Computed values

Compound  Functional  Remark  AF thermal conductivity at 300 K [W m-1 K-1]  Thermal diffusivity D at T = 300 K [mm²/s]
amorphous Hf0.78Sc0.22O1.89  r2SCAN+rVV10  a learned potential made the glass; this method failed its lab check; its conductivities tend to be low  0.849  0.333